DFT results

La3NiAlO7 (space group P63) by r2SCAN+U (remark: the magnetic order is undecided) → largest atomic magnetic moment 1.64 μB, magnetisation μ0M 0.14 T, energetic preference for ferromagnetism over the lowest-lying alternative ordering 0.0 meV per magnetic atom
CsSnP3 (space group R-3m) by vdW-DF-cx → magnetization M 0.00 μ_B/atom
SnNbS₂ (space group #194) by r2SCAN+rVV10 → shear modulus μ 33 GPa, E-modulus 86 GPa
Ag13Cu10Te3I21 (space group Pmm2), (010) surface, slab: large by DFT (r2SCAN) → E_ads(H) from r2SCAN 0.06 eV, E_ads of CO (r2SCAN) -0.80 eV, E_ads(H) − E_ads(CO) (r²SCAN) 0.86 eV
Li₂Zr₉C₆O₆ (space group #12) by DFT (r2SCAN) → heat of formation -2.00 eV atom⁻¹
Tl₂TeO₃ (space group #50) by DFT (r2SCAN) → crystallographic density Dx 7.54 g/cm3, energy above the lowest-energy combination of other phases -24 meV/atom, cohesive energy 3.48 eV atom⁻¹
Mo₇Al₆B₂₈ (space group #175), neutral Al vacancy (V_Al), aluminum chemical potential at its upper limit by DFT (r2SCAN) → formation energy -0.06 eV
GdZr₇O₁₅F (space group #1) by DFT (r2SCAN) → shear modulus μ 86 GPa, E-modulus 220 GPa